First-principles data

| Compound | Symmetry | Method | Mean electron mass [electron masses] |
|---|---|---|---|
| Ca10AlTi8NbSi10O50 | P-1 | r2SCAN | 2.10 |
| C2H3N5O2 | P2_12_12_1 | r²SCAN+rVV10 | 11.00 |
| RbInAs2O7 | P-1 | r2SCAN | 0.45 |
| InSbSe | Cm | r²SCAN+rVV10 | 0.20 |
| Sr2SnS3 | Immm | r²SCAN+rVV10 | 0.22 |
| Sr3Ga2(SeO3)6 | R-3c | r2SCAN | 1.80 |
| Cs2NaSbBr6 | Fm-3m | r²SCAN+rVV10 | 0.46 |
| Rb2MnH5 | P4/mmm | r2SCAN | 1.10 |
| PbZrO3 | R-3 | r²SCAN+rVV10 | 1.10 |
| BaSr2In6O12 | P-6 | r2SCAN | 0.27 |
| Na6Mn2V4O15 | P2/c | r²SCAN+U | 19.00 |
| FeSeO4 | Cmcm | r²SCAN+U | 0.50 |
| InPO4 | I-4 | r2SCAN | 0.62 |
| FeTaO4 | Pbcn | r²SCAN+U | 5.50 |
| LiGaOS | Pmc2_1 | r2SCAN | 0.34 |
| CsRbGa2H8 | R-3m | r2SCAN | 0.61 |
| CaEuH2Br2 | P4mm | r2SCAN | 0.73 |
| Na2NpGeO6 | P4_2/m | r2SCAN | 6.40 |
| CuScS2 | P3m1 | r2SCAN | 0.86 |
| cubic perovskite AgMgF3 | - | r2SCAN | 0.48 |
| AgMo2SbO8 | I-4 | r2SCAN | 1.60 |
| LaYTe3 | Pnma | r²SCAN+rVV10 | 0.39 |
| Cm(OH)2F | P2_1/m | r2SCAN | 0.56 |
| C11H15NO3 | P-1 | r²SCAN+rVV10 | 4.10 |